formula & space group & case & method & remark & result \\
\hline
an interstitial N2 molecule in amorphous In-Ga-Zn oxide (In:Ga:Zn = 5:1:6) & - & Fermi level at the conduction band minimum, against N2 gas & HSE06 & a learned potential made the glass; not checked against measurements; without dispersion & site-to-site standard deviation of the formation energy E$_{f}$ in the 0 charge state (sites beside voids) 0.30 eV \\
silicon (Si) & - & Tc interstitial defect (Tc$_{\mathrm{i}}$), charge -1, spin 1, about Td symmetry, nucleus: Si with 4 Si at 2.35 to 2.36 Å, 8.17 Å from the atom with the most spin, mean of 12 alike & r2SCAN on HSE06 geometries & sensitive to the k-mesh & Voronoi atomic spin population ρ 0.006 electrons \\
CoSi2 & - & B step (close-packed, with a triangular microfacet) on the (111) surface, fluorite structure, unreconstructed, terrace ending in a whole Si-Co-Si layer, one layer high, from the vicinal (553) surface with terraces 14.1 Å wide, second lowest-energy edge termination in PBEsol at midway chemical potentials, whose least coordinated atom is Si with 4 neighbours, with 1 more Si atom per period than the crystal and its terraces would have, for the Si atom with 9 neighbours within 2.76 Å & PBEsol & - & outward displacement from the bulk position normal to the vicinal surface 0.12 Å; average bond length change relative to bulk 0.2 % \\
single Ir adatom at a close-packed step of Mo(110) & - & - & PBEsol & the same calculation in r2SCAN+rVV10 missed its lab check on barriers & diffusion barrier for hops on the terrace above the step 0.862 eV; step-edge diffusion barrier (hopping along the step's foot) 0.672 eV; downhill hopping barrier across the step, from the upper edge 1.241 eV; E$_{ES}$ (hopping), descent saddle relative to terrace saddle 0.628 eV; step-down diffusion barrier via atomic exchange, relative to the upper-edge site 0.850 eV; ΔE$_{ES}$ for the exchange mechanism, E$_{TS}$(descent) − E$_{TS}$(terrace) 0.236 eV \\
reaction CH$_{2}$FCN(g) + e⁻ → CH$_{2}$CN⁺(g) + F(g) + 2e⁻ & - & parent molecule: fluoroacetonitrile & ωB97M-V//ωB97X-D3(BJ) & - & thermochemical onset at 0 K 14.42 eV \\
hexagonal germania & - & H interstitial defect (H$_{\mathrm{i}}$), most stable configuration of each charge state & r²SCAN & not checked against measurements & ΔV$_{rel}$ (q = +1, E$_{F}$ = E$_{V}$) -1.1 Å³; Ω$_{rel}$ for q = +1 with E$_{F}$ at the conduction-band minimum 5.5 Å³; linear strain dependence of the formation energy under in-plane biaxial tension on (001), defect charge +1, Fermi level pinned at the valence band edge 21 meV/%; minimum ∂E$_{form}$/∂ε over orientations, uniaxial tension along [100] with lateral relaxation, charge state +1, Fermi level at E$_{v}$ -10 meV/%; formation energy change per unit tensile strain under [100] uniaxial stress, highest value over orientations, q = +1, E$_{F}$ at the valence band maximum 20 meV/% \\
one Zn atom on free-standing graphene with a six-atom hole (one ring) whose 6 rim atoms are replaced by O & - & - & rev-vdW-DF2 on r2SCAN+rVV10 geometries & the same calculation in r2SCAN+rVV10 missed its lab check & maximum binding energy over all sites, relative to the free atom (positive = bound) 0.14 eV; saddle-point energy for permeation relative to the free atom 0.40 eV; energy of the most strongly bound site measured from the adatom state on the pristine sheet -0.01 eV; transition-state energy for passing through the sheet, relative to an adatom on the pristine sheet 0.53 eV \\
hydroxylated (-111) face of monoclinic-phase HfO$_{2}$ bearing 2.3 terminal and 2.3 bridging OH groups per square nanometer & - & O atom (bonded to C and Si, and to Hf of the surface; one of 2 alike) of intact adsorbed Si(nPr)(OMe)3, θ = 0.76 nm⁻² & r2SCAN ΔSCF on r2SCAN+rVV10 geometries & its lab check passed, but had no case like this & O 1s core-electron binding energy (CEBE) from the adsorbate-free substrate's vacuum level on a scale anchored to one measured line 537.02 eV; ΔE$_{B}$(O 1s) relative to the substrate line 1.82 eV; initial-state contribution to the O 1s core-level shift relative to the substrate peak 0.83 eV; core-hole screening contribution to the O 1s BE shift relative to the substrate signal 0.99 eV \\
gas-phase reaction CHF3 → CF2 + HF & - & - & r2SCAN-D4//PBE0-D3(BJ) & not checked against measurements & reaction enthalpy Δ$_{r}$H at T = 298 K 251.6 kJ/mol \\
wz-GaN:Mg,Ge with 4.17% Mg and 4.17% Ge as percentages of all cation sites & - & unstressed, disorder represented by a single Ga$_{44}$Mg$_{2}$Ge$_{2}$N$_{48}$ quasirandom cell & r2SCAN+rVV10 & not checked against measurements & low-frequency dielectric constant for E ⊥ c, clamped cell 9.54; static dielectric constant along c at fixed strain 10.52 \\
InGaZnO4 & P2/m & P on O's site, with its cations ordered, on the O site with 3 In + 1 Zn neighbours at a mean 2.12 Å, net spin 0 μB at charge +7 and 1 μB at charge +6, in a metastable form at charge +7 & HSE06 & it has rearranged away from the named sites; one charge is never the lowest (negative U); an unsure charge correction & (7+/6+) thermodynamic transition level above the valence band edge 0.60 eV; (7+/6+) thermodynamic transition level below the conduction band edge 2.42 eV \\
hydroxylated α-Al2O3(0001), with 15.3 bridging OH per nm² & - & C atom (in C4H10AlO; bonded to 3 H and Al) of the adsorbed product of the step O-H* + AlMe2(OiPr) → O-AlMe(OiPr)* + CH4, coverage 0.73 per nm² & r2SCAN ΔSCF on r2SCAN+rVV10 geometries & its lab check passed, but had no case like this; the product may have lower forms & C 1s core-electron binding energy (CEBE) from the adsorbate-free substrate's vacuum level on a scale anchored to one measured line 287.44 eV \\
H$_{3}$SiO$_{4}$⁻ binding to [La(H$_{2}$O)$_{9}$]³⁺ in water to give [La(H$_{3}$SiO$_{4}$)(H$_{2}$O)$_{7}$]²⁺ with release of 2 H$_{2}$O & - & ligand, in any protonation state: silicate & r2SCAN-D4/SMD//B3LYP-D4 with 12 explicit outer waters & the same calculation in ωB97M-V/SMD missed its lab check; the method's mean absolute error on like measurements is 1.9 log units & base-10 logarithm of the binding constant K at 25 °C 1.5 \\
clean Si(001)-(2×1) with one subsurface Ga atom just below the reaction site & - & reaction PH3(g) → PH2* + H* (dissociative adsorption) at the two atoms of one dimer (bare Si and bare Si), cell cross-section 2.36 nm² parallel to the surface & rev-vdW-DF2//r2SCAN+rVV10 & r2SCAN+rVV10 missed its lab check on barriers; the adsorbed state is at another site & barrier height referenced to the adsorbed state 0.73 eV \\
aqueous-phase [Rh(H$_{2}$O)$_{6}$]3+ & - & geometry: octahedral, multiplicity: 1 & B3LYP-D4/C-PCM with no outer waters & - & harmonic wavenumber of the highest-frequency mode 3750 cm⁻¹ \\
L12 Pd$_{3}$Pb & - & - & RPBE + Boltzmann transport with electron-phonon scattering & the same calculation in r2SCAN missed its lab check on Hall coefficients for a constant mean free path & normal Hall coefficient at 295 K (low field, negative for n-type conduction) 28.8 ×10⁻¹⁰ m³/C; phonon-limited μ$_{H}$(295 K) 94 cm2/V·s \\